Simulation summary

| Compound | Symmetry | Theory | Remark | Result | measured |
|---|---|---|---|---|---|
| rock-salt LiCl | Fm-3m | DFT (PBE) | - | mean electronic dielectric constant ε∞ 2.958; orientationally averaged refractive index in the long-wavelength limit 1.720; ne − no 0.000 | electronic permittivity 2.747, refractive index 1.662 (at 589 nm, 298 K) |
| YScAlN3 | C2/c | DFT (PBE) | doubtful | mean electronic dielectric constant ε∞ 9.047 | - |
| Na4MgTe2Cl2 | I4/mmm, no. 139 | r2SCAN meta-GGA | - | mean electronic dielectric constant ε∞ 4.028 | - |
| TlInPb2I6 | Amm2, no. 38 | r2SCAN meta-GGA | - | mean electronic dielectric constant ε∞ 6.128; orientationally averaged refractive index in the long-wavelength limit 2.476 | - |